* a-HfO2 (6.7 OH/nm²), reaction HfCl4 → HfCl3* + Cl* at a full inhibitor layer of phenylphosphonic acid (bound by PhPO3H2 + OH* → PC6H5O3* + H* + H2O; 3.3 per nm²), less one molecule per cell,, supercell area of 1.19 nm²: HSE06-D3(BJ)//r²SCAN+rVV10 (remark: not checked against measurements; in the adsorbed product the ligand only bridges to the surface; one patch of a glass that a learned potential made) ΔE_rxn (separated reactants → adsorbed products) -1.26 eV
* bare Mo(110), reaction MoF6 → MoF4* + F* + F* at a full inhibitor layer of bis(dimethylamino)dimethylsilane (bound by SiMe2(NMe2)2 → SiC6H17N2* + ½ H2; 2.0 per nm²), 1.54 nm² cell: r²SCAN+rVV10 (remark: not checked against measurements; the inhibitors move aside, over an unknown barrier) ΔE_rxn (separated reactants → adsorbed products) -4.50 eV
* clean W(110), reaction HfCl4 → HfCl3* + Cl* at a full inhibitor layer of butanethiol (bound by BuSH → C4H9S* + ½ H2; 6.1 per nm²), less one molecule per cell,, supercell area of 1.48 nm²: r²SCAN+rVV10 (remark: not checked against measurements; the inhibitors move aside, over an unknown barrier; the reference layer relaxed to a lower form) ΔE_rxn (separated reactants → adsorbed products) -0.96 eV
* bare Ru(0001), reaction [C6H6N]* + Al(iBu)3 → iBu* + [C6H6N]Al(iBu)2* (Al(iBu)3 = triisobutylaluminium) at a full inhibitor layer of aniline (bound by aniline → C6H6N* + ½ H2; 1.9 per nm²), 1.57 nm² cell: r²SCAN+rVV10 (remark: not checked against measurements) ΔE_rxn (separated reactants → adsorbed products) -1.41 eV
* Si(100)-(2×1) with two Cl per dimer, one on each dimer atom, reaction Cl* + Si3H8 → SiH3* + SiH2(SiH3)Cl, supercell area of 1.18 nm²: optB88-vdW//r²SCAN+rVV10 (remark: not checked against measurements; other bonds change too) ΔE_rxn (separated reactants → adsorbed products) -0.67 eV, ΔE_rxn (separated reactants → separated products) -0.25 eV, desorption energy of the gaseous by-product 0.42 eV
* bare TiN(100), reaction [C6H5N]H* + Si2Cl6 → [C6H5N]Si(SiCl3)Cl2* + HCl at a full inhibitor layer of aniline (bound by aniline → C6H6N* + ½ H2; 4.5 per nm²), less one molecule per cell,, 1.78 nm² cell: r²SCAN+rVV10 (remark: not checked against measurements) ΔE_rxn (separated reactants → separated products) 1.15 eV
* amorphous MoO3 with an OH density of 4.1 nm⁻², as a model of native Mo oxide, reaction Mo(C6H6)2 → C12H11Mo* + H* (by C-H scission, and then H2O leaves to the gas, taking the surface's OH with it), supercell area of 1.46 nm²: r²SCAN+rVV10 (remark: not checked against measurements; a structure isn't fully relaxed; one patch of a glass that a learned potential made; other bonds change too) annealed-surface reaction energy, separated reactants to separated products -0.89 eV
* a-SiO2 (4.1 OH/nm²), reaction O-H* + HfCl4 → O-HfCl3* + HCl at a full inhibitor layer of phenylphosphonic acid (bound by PhPO3H2 + OH* → PC6H6O3* + H2O; 3.4 per nm²), supercell area of 1.45 nm²: r²SCAN+rVV10 (remark: not checked against measurements; a surface atom is drawn up, over an unknown barrier; one patch of a glass that a learned potential made; the slab has a lower form) ΔE_rxn (separated reactants → separated products) -0.54 eV
* Si0.5Ge0.5(100)(2×1) at 1 ML H coverage (one H on each dimer atom), reaction Si-H* + HfCp(NMe2)3 → Si-Hf(C5H5)(NMe2)2* + HNMe2 (HfCp(NMe2)3 = (cyclopentadienyl)tris(dimethylamido)hafnium), supercell area of 1.22 nm²: ωB97M-V//r²SCAN+rVV10 (remark: not checked against measurements; one random arrangement of the alloy) ΔE_rxn (separated reactants → adsorbed products) -0.84 eV, ΔE_rxn (separated reactants → separated products) -0.29 eV, desorption energy of the gaseous by-product 0.55 eV
* clean Cu(111), reaction C6H9* + H2O → BuCCH + OH* at a full inhibitor layer of 1-hexyne (bound by BuCCH → C6H9* + ½ H2; 6.1 per nm²), supercell area of 1.48 nm²: optB88-vdW//r²SCAN+rVV10 (remark: r2SCAN+rVV10 missed its lab check on layers' densities and losses; other bonds change too) ΔE_rxn (separated reactants → separated products) 1.59 eV, desorption energy of the gaseous by-product 1.36 eV
* wurtzite-type CoO(0001) surface with a bridging OH coverage of 5.7 nm⁻² (model of the native oxide of Co), reaction C4H12NSi* + H2 → C4H13NSi + H* at a full inhibitor layer of bis(dimethylamino)dimethylsilane (bound by SiMe2(NMe2)2 + H* → SiC4H12N* + C2H7N; 2.8 per nm²), supercell area of 1.40 nm²: rev-vdW-DF2//r²SCAN+rVV10 (remark: r2SCAN+rVV10 missed its lab check on layers' densities and losses; this method nearly closes the oxide's gap) ΔE_rxn (separated reactants → adsorbed products) 0.96 eV, ΔE_rxn (separated reactants → separated products) 1.58 eV, desorption energy of the gaseous by-product 0.62 eV
* amorphous Al2O3 slab terminated by 7.2 F per nm², reaction F* + Hf(MeCp)2Me(OMe) → Me* + Hf(MeCp)2F(OMe) (Hf(MeCp)2Me(OMe) = methoxo(methyl)bis(methylcyclopentadienyl)hafnium), supercell area of 2.22 nm²: optB88-vdW//r²SCAN+rVV10 (remark: not checked against measurements; one patch of a glass that a learned potential made; the slab has a lower form) ΔE_rxn (separated reactants → adsorbed products) -1.44 eV
* amorphous WO3 with an OH density of 4.1 nm⁻², as a model of native W oxide, reaction MoCl5 → MoCl4* + Cl* at a full inhibitor layer of 3-hexyne (bound by hexyne + H* → C6H11*; 2.7 per nm²), supercell area of 1.46 nm²: HSE06-D3(BJ)//r²SCAN+rVV10 (remark: not checked against measurements; one patch of a glass that a learned potential made) ΔE_rxn (separated reactants → adsorbed products) -1.21 eV
* amorphous-like RuO2 layer on Ru(0001) with 3.8 surface OH per nm² (modelling Ru's native oxide), reaction Ru(acac)3 → C15H20O6Ru* + H* (by C-H scission; Ru(acac)3 = tris(acetylacetonato)ruthenium), supercell area of 1.57 nm²: rev-vdW-DF2//r²SCAN+rVV10 (remark: not checked against measurements; a product has no bond to the surface, and might desorb; its electronic state is in doubt; one patch of a glass that a learned potential made) energy of the adsorbed products relative to the separated reactants, with surface annealing -0.78 eV